Relaxed structures from a DFT study of Ge on Si's site at the C core of the basal 90° Shockley partial in SiC (P63mc)

They can include metastable forms and reference structures, such as a clean host or a free molecule. Learned potentials proposed many of the starting structures, and made any amorphous part.

The defect in the dipole's cell (C448GeSi447, charge -2), relaxed in r2SCAN:
896
Lattice="19.5304 -20.1947 -1.4829 17.7455 20.1947 1.5496 0 0 12.3107" pbc="T T T"
C 7.014 -2.972 -0.088
Si 5.322 -2.267 -0.097
C 19.111 -17.971 -0.007
Si 20.904 -17.346 -0.017
C 20.989 -15.451 0.002
C 15.695 -15.426 0.012
Si 17.464 -14.805 0.011
Si 22.778 -14.824 0.004
C 17.503 -12.909 0.024
C 22.818 -12.919 0.025
Si 15.737 -12.282 0.027
Si 21.043 -12.285 0.026
Si 26.39 -12.305 0.046
C 10.43 -10.423 0.029
C 15.738 -10.4 0.039
C 21.054 -10.39 0.039
C 26.401 -10.39 0.049
Si 13.963 -9.786 0.039
Si 19.273 -9.76 0.042
Si 24.621 -9.739 0.045
C 8.649 -7.958 0.006
Si 10.422 -7.367 0.039
C 31.817 -5.316 0.042
Si 6.937 -4.853 -0.033
Si 28.182 -4.551 0.046
C 33.747 -2.813 0.022
C 28.173 -2.586 0.035
Si 31.973 -2.142 0.022
C 13.942 -7.905 0.052
C 19.25 -7.864 0.055
C 24.617 -7.826 0.053
C 29.974 -7.819 0.054
Si 15.697 -7.263 0.058
Si 21.023 -7.228 0.056
Si 26.402 -7.164 0.055
C 10.414 -5.516 0.061
C 15.644 -5.378 0.077
C 20.966 -5.339 0.067
C 26.385 -5.249 0.06
Si 12.141 -4.826 0.081
Si 17.392 -4.729 0.076
Si 22.738 -4.686 0.067
C 12.087 -2.94 0.125
C 17.274 -2.837 0.092
C 22.612 -2.798 0.076
Si 15.482 -2.221 0.109
Si 20.79 -2.185 0.081
Si 26.208 -2.052 0.073
C 15.249 -0.336 0.135
C 20.553 -0.304 0.087
C 25.781 -0.224 0.119
Si 18.76 0.32 0.095
Si 24.022 0.358 0.092
Si 10.325 -2.418 0.154
Si 13.427 0.276 0.188
C 9.905 -0.587 0.457
C 8.338 -0.572 1.134
Si 7.896 -2.4 1.446
C 2.926 -0.32 1.435
Si 4.744 0.292 1.385
C 4.942 2.185 1.441
Si 18.247 -17.335 1.535
C 23.661 -15.469 1.539
C 18.334 -15.442 1.547
Si 20.112 -14.813 1.545
Si 7.768 -7.358 1.538
C 7.781 -5.499 1.521
C 4.438 -2.885 1.457
Si 2.714 -2.217 1.465
C 34.896 -0.293 1.542
C 29.664 -0.185 1.505
Si 36.689 0.331 1.535
Si 31.424 0.38 1.535
Si 6.777 2.787 1.451
C 6.82 4.69 1.501
Si 10.43 10.448 1.544
C 15.802 12.308 1.537
C 21.101 12.28 1.536
Si 17.585 12.93 1.533
Si 22.874 12.881 1.536
Si 12.243 12.982 1.536
C 17.648 14.822 1.517
C 22.911 14.761 1.515
Si 19.437 15.448 1.509
Si 14.101 15.488 1.519
C 19.56 17.346 1.482
Si 17.814 17.994 1.49
Si 14.833 -14.784 1.554
C 14.86 -12.897 1.564
C 20.155 -12.913 1.561
C 25.49 -12.938 1.579
Si 13.091 -12.282 1.566
Si 18.384 -12.285 1.565
Si 23.714 -12.289 1.569
C 13.089 -10.411 1.575
C 18.39 -10.395 1.578
C 23.727 -10.385 1.581
Si 11.314 -9.817 1.571
Si 16.614 -9.768 1.58
Si 21.943 -9.751 1.581
Si 27.293 -9.736 1.591
C 11.303 -7.952 1.578
C 16.588 -7.878 1.594
C 21.928 -7.849 1.592
C 27.298 -7.812 1.593
Si 13.055 -7.305 1.593
Si 18.352 -7.244 1.596
Si 23.708 -7.202 1.594
Si 29.081 -7.156 1.592
C 13.02 -5.43 1.616
C 18.293 -5.357 1.611
C 23.664 -5.309 1.602
C 29.095 -5.227 1.586
Si 9.545 -4.927 1.601
Si 14.753 -4.756 1.62
Si 20.054 -4.712 1.609
Si 25.446 -4.632 1.602
Si 30.927 -4.649 1.58
C 14.651 -2.863 1.647
C 19.928 -2.822 1.62
C 31.009 -2.758 1.566
C 25.342 -2.745 1.612
Si 18.124 -2.202 1.63
Si 34.675 -2.185 1.556
Si 23.483 -2.147 1.615
Si 29.213 -2.022 1.56
C 17.907 -0.318 1.639
C 23.18 -0.279 1.629
Si 21.402 0.334 1.624
C 10.51 2.086 1.645
C 15.932 2.201 1.634
C 21.239 2.229 1.61
C 31.596 2.274 1.552
C 26.427 2.381 1.598
Si 12.304 2.77 1.64
Si 17.698 2.835 1.618
Si 22.987 2.867 1.604
Si 33.361 2.877 1.552
Si 28.165 3 1.562
C 12.237 4.674 1.598
C 17.612 4.725 1.595
C 22.918 4.757 1.588
C 28.18 4.862 1.567
Si 8.629 5.297 1.561
Si 14.021 5.333 1.595
Si 19.38 5.361 1.589
Si 24.668 5.416 1.583
Si 29.948 5.438 1.567
C 8.638 7.227 1.554
C 13.992 7.241 1.574
C 19.338 7.256 1.573
C 24.643 7.293 1.575
C 29.956 7.314 1.575
Si 12.205 7.87 1.568
Si 17.56 7.877 1.571
Si 22.871 7.885 1.572
Si 28.18 7.908 1.575
C 12.207 9.782 1.552
C 17.551 9.769 1.556
C 22.857 9.761 1.56
Si 15.777 10.408 1.552
Si 21.091 10.391 1.554
Si 26.399 10.37 1.566
C 9.561 -3.098 1.664
Si 12.869 -2.264 1.673
Si 16.102 0.307 1.663
Si 26.642 0.51 1.674
C 12.579 -0.379 1.755
Si 10.71 0.183 1.889
Si 7.5 0.207 2.753
C 5.625 -0.362 2.884
Si 6.937 -4.859 3.047
C 7.014 -2.985 2.995
Si 5.336 -2.258 2.98
Si 2.072 0.32 2.982
Si 28.8 0.529 3.03
C 7.687 2.108 2.972
C 2.246 2.213 3
Si 4.058 2.828 2.989
Si 5.931 5.342 3.04
Si 22.071 15.415 3.047
C 16.904 17.361 3.035
C 19.111 -17.97 3.07
Si 20.904 -17.346 3.061
C 20.988 -15.451 3.08
C 15.695 -15.426 3.09
Si 17.464 -14.805 3.089
Si 22.778 -14.825 3.082
C 17.503 -12.909 3.101
C 22.818 -12.919 3.103
Si 15.737 -12.281 3.105
Si 21.043 -12.285 3.103
Si 26.391 -12.306 3.124
C 10.43 -10.423 3.107
C 15.738 -10.4 3.116
C 21.054 -10.39 3.117
C 26.401 -10.391 3.127
Si 13.963 -9.786 3.117
Si 19.273 -9.76 3.119
Si 24.621 -9.74 3.123
C 8.649 -7.958 3.083
C 13.942 -7.905 3.13
C 19.25 -7.864 3.132
C 24.617 -7.826 3.131
C 29.974 -7.819 3.132
Si 10.422 -7.366 3.117
Si 15.697 -7.263 3.136
Si 21.023 -7.228 3.133
Si 26.402 -7.164 3.133
C 10.414 -5.515 3.139
C 20.966 -5.339 3.145
C 31.817 -5.316 3.12
C 26.385 -5.249 3.137
Si 22.738 -4.686 3.144
Si 28.182 -4.551 3.124
C 33.747 -2.813 3.099
C 28.173 -2.586 3.113
Si 31.973 -2.142 3.1
C 32.264 -0.262 3.077
Si 34.045 0.346 3.082
C 34.215 2.239 3.089
C 23.856 2.256 3.144
C 29.011 2.396 3.094
Si 9.546 2.695 3.138
Si 20.354 2.847 3.148
Si 25.573 2.946 3.137
Si 30.763 2.93 3.093
C 9.529 4.63 3.117
C 14.934 4.71 3.138
C 20.272 4.736 3.13
C 25.545 4.821 3.123
C 30.817 4.813 3.104
Si 11.321 5.3 3.129
Si 16.71 5.352 3.131
Si 22.033 5.374 3.125
Si 27.302 5.45 3.11
C 11.311 7.223 3.108
C 16.67 7.251 3.113
C 21.995 7.264 3.112
C 27.295 7.319 3.112
Si 9.532 7.874 3.094
Si 14.886 7.874 3.11
Si 20.222 7.878 3.11
Si 25.521 7.9 3.112
C 9.538 9.794 3.083
C 14.883 9.772 3.094
C 20.208 9.764 3.095
C 25.512 9.766 3.105
Si 13.106 10.421 3.089
Si 18.44 10.401 3.091
Si 23.74 10.378 3.097
C 13.129 12.33 3.076
C 18.459 12.296 3.075
C 23.74 12.254 3.08
Si 14.921 12.946 3.073
Si 20.235 12.914 3.072
C 14.98 14.84 3.06
C 20.291 14.802 3.052
Si 16.78 15.465 3.053
C 15.644 -5.378 3.155
Si 12.14 -4.825 3.158
Si 17.392 -4.729 3.154
C 12.085 -2.938 3.202
C 17.274 -2.837 3.169
C 22.612 -2.799 3.154
Si 10.322 -2.413 3.23
Si 15.481 -2.221 3.187
Si 20.791 -2.185 3.158
Si 26.208 -2.052 3.151
C 15.249 -0.335 3.213
C 20.553 -0.304 3.165
C 25.781 -0.224 3.197
Si 18.76 0.32 3.173
Si 24.022 0.359 3.17
C 13.243 2.17 3.191
C 18.597 2.214 3.158
Si 15.018 2.817 3.17
Si 13.428 0.277 3.265
C 9.901 -0.578 3.528
C 8.312 -0.561 4.181
C 4.442 -2.879 4.532
Si 7.893 -2.395 4.52
Si 2.717 -2.216 4.54
C 2.938 -0.32 4.507
Si 4.762 0.291 4.454
C 4.942 2.184 4.518
Si 6.779 2.77 4.521
Si 18.247 -17.335 4.612
C 23.661 -15.47 4.616
C 18.334 -15.441 4.624
Si 14.833 -14.784 4.631
Si 20.112 -14.812 4.623
C 14.86 -12.897 4.642
C 20.154 -12.913 4.639
Si 13.091 -12.282 4.643
Si 18.384 -12.285 4.642
Si 23.714 -12.29 4.646
Si 11.314 -9.816 4.649
Si 7.769 -7.359 4.616
C 7.782 -5.501 4.599
C 31.009 -2.758 4.644
Si 34.674 -2.184 4.634
Si 29.213 -2.022 4.638
C 34.896 -0.292 4.621
C 29.664 -0.185 4.582
Si 36.689 0.331 4.613
Si 31.423 0.38 4.612
C 31.596 2.274 4.63
Si 33.361 2.877 4.63
Si 28.165 3 4.639
C 6.822 4.68 4.575
C 28.18 4.862 4.645
Si 8.628 5.292 4.638
Si 29.948 5.438 4.645
C 8.638 7.224 4.632
Si 12.205 7.869 4.645
Si 17.56 7.877 4.649
Si 22.871 7.885 4.649
C 12.207 9.781 4.629
C 17.551 9.769 4.633
C 22.857 9.761 4.637
Si 10.43 10.448 4.622
Si 15.777 10.408 4.63
Si 21.091 10.391 4.632
Si 26.399 10.37 4.644
C 15.802 12.308 4.615
C 21.101 12.279 4.614
Si 17.586 12.93 4.611
Si 22.873 12.88 4.615
Si 12.243 12.982 4.613
C 17.648 14.822 4.595
C 22.911 14.758 4.593
Si 19.437 15.449 4.587
Si 14.101 15.488 4.597
C 19.559 17.346 4.561
Si 17.814 17.994 4.569
C 18.014 19.89 4.554
C 25.491 -12.941 4.655
C 13.089 -10.411 4.652
C 18.39 -10.395 4.656
C 23.727 -10.386 4.658
Si 16.614 -9.768 4.658
Si 21.943 -9.751 4.659
Si 27.293 -9.736 4.668
C 11.303 -7.952 4.656
C 16.589 -7.878 4.672
C 21.928 -7.85 4.67
C 27.298 -7.812 4.67
Si 13.055 -7.305 4.67
Si 18.352 -7.244 4.674
Si 23.708 -7.202 4.671
Si 29.081 -7.156 4.669
C 13.02 -5.429 4.693
C 18.293 -5.357 4.688
C 23.664 -5.309 4.68
C 29.095 -5.227 4.664
Si 9.544 -4.924 4.678
Si 14.753 -4.756 4.698
Si 20.054 -4.712 4.687
Si 25.446 -4.632 4.68
Si 30.927 -4.649 4.658
C 9.559 -3.092 4.741
C 14.65 -2.862 4.725
C 19.928 -2.822 4.698
C 25.342 -2.745 4.69
Si 18.124 -2.202 4.707
Si 23.483 -2.147 4.693
C 17.907 -0.317 4.717
C 23.179 -0.279 4.706
Si 16.102 0.307 4.74
Si 21.402 0.334 4.702
C 10.509 2.084 4.723
C 15.933 2.201 4.712
C 21.239 2.229 4.688
C 26.427 2.381 4.676
Si 12.303 2.769 4.718
Si 17.698 2.835 4.696
Si 22.987 2.867 4.681
C 12.236 4.673 4.676
C 17.612 4.725 4.673
C 22.918 4.757 4.666
Si 14.021 5.332 4.672
Si 19.38 5.361 4.667
Si 24.668 5.416 4.661
C 13.991 7.24 4.651
C 19.338 7.256 4.651
C 24.643 7.293 4.652
C 29.956 7.314 4.653
Si 28.18 7.908 4.652
Si 12.869 -2.264 4.75
C 12.576 -0.38 4.832
Si 26.641 0.51 4.751
Si 10.707 0.183 4.965
Si 7.494 0.206 5.824
C 5.623 -0.362 5.963
C 7.686 2.106 6.049
C 19.111 -17.97 6.147
Si 20.904 -17.346 6.138
Si 6.937 -4.859 6.124
C 7.015 -2.984 6.072
Si 5.336 -2.257 6.058
Si 2.078 0.32 6.056
Si 28.8 0.529 6.108
C 2.247 2.212 6.077
Si 4.058 2.827 6.065
Si 5.932 5.337 6.115
Si 20.236 12.914 6.149
C 14.98 14.839 6.138
C 20.292 14.804 6.13
Si 22.072 15.417 6.123
Si 16.78 15.465 6.131
C 16.903 17.361 6.113
C 20.988 -15.451 6.157
C 15.695 -15.426 6.168
Si 17.464 -14.805 6.166
Si 22.778 -14.825 6.159
C 17.503 -12.909 6.179
C 22.817 -12.919 6.18
Si 15.737 -12.281 6.182
Si 21.043 -12.285 6.181
Si 26.391 -12.306 6.2
C 10.43 -10.423 6.184
C 15.738 -10.4 6.194
C 21.054 -10.39 6.195
C 26.401 -10.391 6.204
Si 13.963 -9.786 6.194
Si 19.273 -9.76 6.197
Si 24.621 -9.74 6.2
C 8.649 -7.959 6.161
C 13.942 -7.905 6.207
C 19.25 -7.864 6.21
C 24.617 -7.826 6.208
C 29.974 -7.819 6.209
Si 10.422 -7.365 6.194
Si 15.697 -7.263 6.213
Si 21.023 -7.228 6.211
Si 26.402 -7.164 6.21
C 10.414 -5.514 6.216
C 15.644 -5.378 6.232
C 20.966 -5.339 6.223
C 31.817 -5.316 6.198
C 26.385 -5.249 6.215
Si 12.14 -4.825 6.235
Si 17.392 -4.729 6.231
Si 22.738 -4.686 6.222
Si 28.182 -4.551 6.202
C 17.274 -2.837 6.247
C 22.612 -2.799 6.232
C 33.746 -2.813 6.177
C 28.173 -2.586 6.19
Si 20.79 -2.185 6.236
Si 26.208 -2.052 6.229
Si 31.973 -2.142 6.177
C 20.553 -0.304 6.242
C 32.264 -0.262 6.154
Si 34.044 0.346 6.159
Si 24.022 0.359 6.247
C 18.597 2.214 6.236
C 34.215 2.239 6.166
C 23.856 2.256 6.221
C 29.011 2.396 6.171
Si 9.545 2.693 6.215
Si 15.017 2.817 6.248
Si 20.354 2.847 6.225
Si 25.573 2.946 6.214
Si 30.763 2.93 6.171
C 9.529 4.628 6.195
C 14.933 4.71 6.216
C 20.272 4.736 6.208
C 25.545 4.821 6.201
C 30.817 4.813 6.181
Si 11.321 5.299 6.206
Si 16.71 5.352 6.209
Si 22.033 5.374 6.203
Si 27.302 5.45 6.187
C 11.311 7.222 6.186
C 16.67 7.251 6.19
C 21.995 7.263 6.19
C 27.295 7.319 6.19
Si 9.532 7.872 6.171
Si 14.885 7.873 6.188
Si 20.222 7.878 6.187
Si 25.521 7.9 6.19
C 9.538 9.793 6.161
C 14.883 9.772 6.171
C 20.208 9.764 6.173
C 25.512 9.766 6.183
Si 13.106 10.421 6.166
Si 18.44 10.401 6.169
Si 23.74 10.377 6.174
C 13.129 12.329 6.154
C 18.459 12.297 6.152
C 23.741 12.253 6.158
Si 14.921 12.946 6.151
C 12.085 -2.938 6.28
Si 10.323 -2.412 6.308
Si 15.482 -2.221 6.264
C 15.249 -0.336 6.29
C 25.781 -0.224 6.274
Si 13.427 0.276 6.342
Si 18.76 0.32 6.251
C 13.242 2.169 6.268
C 9.901 -0.577 6.602
C 8.314 -0.561 7.247
Si 4.762 0.291 7.533
C 4.441 -2.879 7.609
Si 7.893 -2.396 7.596
Si 2.716 -2.217 7.618
C 2.937 -0.32 7.585
C 4.942 2.183 7.595
Si 6.779 2.77 7.598
C 19.561 17.346 7.637
Si 17.815 17.994 7.646
C 18.018 19.89 7.63
Si 18.247 -17.335 7.69
C 23.661 -15.469 7.693
C 18.334 -15.442 7.702
Si 14.833 -14.784 7.709
Si 20.112 -14.813 7.7
C 14.86 -12.897 7.719
C 20.155 -12.913 7.717
C 25.49 -12.937 7.731
Si 13.091 -12.282 7.721
Si 18.384 -12.285 7.72
Si 23.713 -12.289 7.724
C 13.089 -10.411 7.73
C 18.39 -10.395 7.733
C 23.727 -10.385 7.736
Si 11.314 -9.817 7.726
Si 16.614 -9.768 7.735
Si 21.943 -9.751 7.736
Si 27.293 -9.736 7.746
C 11.303 -7.952 7.733
C 16.588 -7.878 7.75
C 21.928 -7.849 7.748
C 27.298 -7.812 7.748
Si 7.769 -7.359 7.693
Si 13.055 -7.305 7.747
Si 23.708 -7.202 7.749
Si 29.081 -7.156 7.747
C 7.782 -5.502 7.676
C 29.095 -5.227 7.741
Si 30.927 -4.65 7.735
C 31.009 -2.758 7.722
Si 34.674 -2.184 7.711
Si 29.213 -2.022 7.716
C 34.896 -0.292 7.697
C 29.664 -0.185 7.66
Si 36.688 0.331 7.688
Si 31.423 0.38 7.69
C 31.596 2.274 7.707
Si 33.361 2.877 7.707
Si 28.165 3 7.717
C 6.822 4.68 7.652
C 22.918 4.757 7.744
C 28.18 4.862 7.723
Si 8.628 5.291 7.716
Si 14.02 5.332 7.75
Si 19.38 5.361 7.744
Si 24.668 5.416 7.739
Si 29.948 5.438 7.722
C 8.637 7.223 7.709
C 13.991 7.24 7.729
C 19.338 7.256 7.729
C 24.643 7.293 7.73
C 29.956 7.314 7.73
Si 12.205 7.868 7.722
Si 17.56 7.877 7.727
Si 22.871 7.885 7.727
Si 28.18 7.908 7.73
C 12.207 9.78 7.707
C 17.551 9.769 7.711
C 22.857 9.761 7.715
Si 10.43 10.448 7.699
Si 15.777 10.408 7.707
Si 21.091 10.391 7.709
Si 26.399 10.37 7.721
C 15.802 12.308 7.692
C 21.101 12.279 7.692
Si 17.586 12.93 7.689
Si 22.873 12.88 7.692
Si 12.243 12.982 7.691
C 17.648 14.822 7.672
C 22.911 14.759 7.67
Si 19.437 15.449 7.664
Si 14.101 15.488 7.675
Si 18.352 -7.244 7.751
C 13.02 -5.43 7.77
C 18.293 -5.357 7.766
C 23.664 -5.309 7.758
Si 9.544 -4.924 7.756
Si 14.753 -4.756 7.775
Si 20.054 -4.712 7.764
Si 25.446 -4.632 7.757
C 9.561 -3.092 7.819
C 14.652 -2.863 7.802
C 19.928 -2.822 7.775
C 25.342 -2.745 7.768
Si 12.871 -2.265 7.827
Si 18.124 -2.202 7.785
Si 23.483 -2.147 7.771
C 17.907 -0.318 7.794
C 23.179 -0.279 7.784
Si 16.101 0.307 7.818
Si 21.402 0.334 7.78
Si 26.641 0.51 7.829
C 10.509 2.083 7.801
C 15.932 2.201 7.79
C 21.239 2.229 7.766
C 26.427 2.381 7.754
Si 12.302 2.769 7.795
Si 17.698 2.835 7.773
Si 22.987 2.867 7.759
C 12.236 4.673 7.754
C 17.612 4.725 7.751
C 12.578 -0.381 7.908
Si 10.71 0.18 8.04
Si 7.493 0.207 8.888
C 5.623 -0.363 9.045
C 7.011 -2.992 9.144
Si 5.335 -2.26 9.136
Si 2.071 0.32 9.131
C 7.686 2.106 9.128
Si 4.058 2.827 9.143
C 19.111 -17.971 9.225
Si 20.904 -17.347 9.216
C 20.989 -15.451 9.235
C 15.695 -15.426 9.245
Si 17.464 -14.805 9.244
Si 22.778 -14.825 9.237
C 8.649 -7.958 9.239
Si 6.935 -4.863 9.199
C 32.264 -0.262 9.232
Si 34.045 0.346 9.237
Si 28.8 0.529 9.186
C 2.247 2.213 9.154
C 34.215 2.239 9.244
C 29.011 2.396 9.249
Si 30.763 2.93 9.249
Si 5.93 5.343 9.19
Si 9.532 7.873 9.248
C 9.538 9.794 9.238
C 14.883 9.772 9.249
Si 13.106 10.421 9.244
Si 18.44 10.401 9.247
C 13.129 12.33 9.231
C 18.459 12.297 9.23
C 23.741 12.253 9.235
Si 14.921 12.946 9.229
Si 20.236 12.914 9.227
C 14.98 14.839 9.215
C 20.292 14.803 9.207
Si 22.072 15.417 9.201
Si 16.78 15.465 9.208
C 16.903 17.361 9.189
C 17.503 -12.909 9.257
C 22.818 -12.919 9.258
Si 15.737 -12.281 9.26
Si 21.043 -12.285 9.258
Si 26.39 -12.305 9.278
C 10.43 -10.423 9.262
C 15.738 -10.4 9.272
C 21.054 -10.39 9.272
C 26.401 -10.39 9.282
Si 13.963 -9.786 9.272
Si 19.273 -9.76 9.275
Si 24.621 -9.739 9.278
C 13.942 -7.905 9.285
C 19.25 -7.864 9.288
C 24.617 -7.826 9.286
C 29.974 -7.819 9.287
Si 10.422 -7.366 9.271
Si 15.697 -7.263 9.291
Si 21.023 -7.228 9.289
Si 26.402 -7.164 9.288
C 10.415 -5.515 9.292
C 15.644 -5.378 9.31
C 20.966 -5.339 9.3
C 31.817 -5.316 9.275
C 26.385 -5.249 9.293
Si 12.142 -4.827 9.313
Si 17.392 -4.729 9.309
Si 22.738 -4.686 9.3
Si 28.182 -4.551 9.279
C 17.274 -2.837 9.325
C 22.612 -2.798 9.309
C 33.747 -2.813 9.255
C 28.173 -2.586 9.268
Si 15.481 -2.221 9.342
Si 20.79 -2.185 9.314
Si 26.208 -2.052 9.306
Si 31.973 -2.142 9.255
C 20.553 -0.304 9.32
Si 18.76 0.32 9.329
Si 24.022 0.359 9.325
C 13.241 2.169 9.346
C 18.597 2.214 9.314
C 23.856 2.256 9.299
Si 9.545 2.693 9.293
Si 15.017 2.817 9.325
Si 20.354 2.847 9.303
Si 25.573 2.946 9.292
C 9.528 4.628 9.273
C 14.933 4.71 9.293
C 20.272 4.736 9.286
C 25.545 4.821 9.279
C 30.817 4.813 9.259
Si 11.321 5.299 9.284
Si 16.71 5.352 9.286
Si 22.033 5.374 9.281
Si 27.302 5.45 9.265
C 11.311 7.223 9.263
C 16.67 7.251 9.268
C 21.995 7.263 9.268
C 27.295 7.319 9.268
Si 14.885 7.873 9.265
Si 20.221 7.878 9.265
Si 25.521 7.9 9.267
C 20.208 9.764 9.251
C 25.512 9.766 9.261
Si 23.74 10.377 9.252
C 12.091 -2.942 9.357
Si 10.332 -2.417 9.385
C 15.248 -0.336 9.368
C 25.781 -0.224 9.352
Si 13.426 0.276 9.42
C 9.912 -0.584 9.675
C 8.349 -0.599 10.261
Si 4.743 0.291 10.605
C 4.436 -2.885 10.684
Si 7.9 -2.407 10.661
Si 2.713 -2.217 10.694
C 2.924 -0.32 10.657
C 29.664 -0.185 10.738
C 4.943 2.184 10.674
Si 6.778 2.789 10.672
C 6.82 4.692 10.725
C 17.648 14.822 10.749
C 22.91 14.755 10.747
Si 19.436 15.448 10.741
C 19.559 17.345 10.713
Si 17.814 17.994 10.722
C 18.013 19.89 10.705
Si 18.247 -17.335 10.768
C 23.661 -15.469 10.772
C 18.334 -15.442 10.78
Si 14.833 -14.784 10.787
Si 20.112 -14.813 10.778
C 14.86 -12.897 10.797
C 20.155 -12.913 10.794
C 25.49 -12.938 10.811
Si 13.091 -12.282 10.799
Si 18.384 -12.285 10.798
Si 23.714 -12.289 10.802
C 13.09 -10.411 10.808
C 18.39 -10.395 10.811
C 23.727 -10.385 10.814
Si 11.314 -9.817 10.804
Si 16.614 -9.768 10.813
Si 21.943 -9.751 10.814
Si 27.293 -9.736 10.824
C 11.303 -7.952 10.811
C 16.588 -7.878 10.827
C 21.928 -7.849 10.825
C 27.298 -7.812 10.826
Si 7.768 -7.358 10.772
Si 13.055 -7.306 10.825
Si 18.352 -7.244 10.829
Si 23.708 -7.202 10.827
Si 29.081 -7.156 10.825
C 7.782 -5.5 10.755
C 13.02 -5.431 10.848
C 18.293 -5.357 10.844
C 23.664 -5.309 10.836
C 29.095 -5.227 10.819
Si 9.546 -4.927 10.833
Si 20.054 -4.712 10.842
Si 25.446 -4.632 10.835
Si 30.927 -4.649 10.813
C 31.009 -2.758 10.799
C 25.342 -2.745 10.845
Si 34.675 -2.185 10.789
Si 23.483 -2.147 10.849
Si 29.213 -2.022 10.793
C 34.896 -0.292 10.775
Si 36.689 0.331 10.767
Si 31.424 0.38 10.768
C 21.239 2.229 10.843
C 31.596 2.274 10.785
C 26.427 2.381 10.831
Si 22.987 2.867 10.837
Si 33.361 2.877 10.785
Si 28.165 3 10.795
C 12.236 4.673 10.832
C 17.612 4.725 10.828
C 22.918 4.757 10.822
C 28.18 4.862 10.801
Si 8.629 5.297 10.792
Si 14.021 5.332 10.827
Si 19.38 5.361 10.822
Si 24.668 5.416 10.817
Si 29.948 5.438 10.8
C 8.638 7.227 10.787
C 13.992 7.24 10.807
C 19.338 7.256 10.806
C 24.643 7.293 10.808
C 29.956 7.314 10.808
Si 12.205 7.87 10.8
Si 17.56 7.877 10.804
Si 22.871 7.885 10.805
Si 28.18 7.908 10.808
C 12.207 9.781 10.784
C 17.551 9.769 10.788
C 22.857 9.761 10.793
Si 10.43 10.448 10.777
Si 15.777 10.408 10.785
Si 21.091 10.39 10.787
Si 26.399 10.37 10.799
C 15.802 12.308 10.77
C 21.101 12.278 10.769
Si 17.585 12.93 10.766
Si 22.873 12.879 10.769
Si 12.243 12.982 10.768
Si 14.101 15.488 10.752
Si 14.753 -4.757 10.853
C 9.566 -3.098 10.895
C 14.652 -2.863 10.88
C 19.928 -2.822 10.853
Si 12.87 -2.266 10.906
Si 18.124 -2.202 10.863
C 17.907 -0.318 10.872
C 23.179 -0.279 10.862
Si 16.101 0.307 10.895
Si 21.402 0.335 10.857
Si 26.642 0.51 10.907
C 10.507 2.083 10.88
C 15.932 2.201 10.867
Si 12.302 2.769 10.873
Si 17.698 2.835 10.851
C 12.577 -0.381 10.988
Si 10.71 0.18 11.121
Ge 7.475 0.22 11.962
C 5.546 -0.381 12.124
Si 2.073 0.319 12.212
C 2.247 2.212 12.232
C 7.693 2.184 12.209
Si 4.058 2.827 12.221
C 32.264 -0.262 12.31
Si 34.045 0.346 12.314
Si 28.8 0.529 12.264
C 34.215 2.239 12.322
C 29.011 2.396 12.327
Si 30.764 2.93 12.326
C 30.817 4.813 12.337
Si 5.931 5.342 12.27
Si 27.302 5.45 12.343
C 11.313 7.226 12.341
C 16.67 7.251 12.346
C 21.995 7.263 12.345
C 27.295 7.319 12.345
Si 9.533 7.874 12.327
Si 14.885 7.874 12.343
Si 20.222 7.878 12.343
Si 25.521 7.9 12.345
C 9.538 9.795 12.316
C 14.883 9.772 12.326
C 20.208 9.764 12.328
C 25.512 9.766 12.338
Si 13.106 10.421 12.322
Si 18.439 10.4 12.324
Si 23.74 10.377 12.33
C 13.129 12.33 12.309
C 18.459 12.296 12.308
C 23.741 12.253 12.313
Si 14.921 12.946 12.306
Si 20.235 12.913 12.305
C 14.98 14.84 12.293
C 20.291 14.802 12.284
Si 22.07 15.414 12.277
Si 16.78 15.465 12.286
C 16.904 17.361 12.267
C 13.242 2.17 12.423
C 18.597 2.214 12.391
C 23.856 2.256 12.377
Si 9.552 2.711 12.372
Si 15.017 2.817 12.403
Si 20.354 2.847 12.381
Si 25.573 2.946 12.37
C 9.534 4.64 12.35
C 14.933 4.71 12.371
C 20.272 4.736 12.363
C 25.545 4.821 12.356
Si 11.324 5.305 12.362
Si 16.71 5.352 12.364
Si 22.033 5.374 12.359
C 18.015 19.89 13.785
